First-principles data

Co5MnSb [P4/mmm] by PBEsol → calculated density 9.224 g/cm³, mean distance to the closest neighbouring atom 2.407 Å, lattice parameter a 3.468 Å, unit-cell parameter c 7.054 Å, Co-site bond distance averaged over the first neighbor shell 2.437 Å
Mo2NiSi2 [C2/m], +2% axial strain along [001] at fixed cross-section by r2SCAN → density of states within about 0.2 eV of the Fermi energy 0.452 states/eV per atom, energy difference ΔE with respect to the unstrained lattice 5.810 meV/atom, stress along the uniaxial loading direction (positive for tension) 7.120 GPa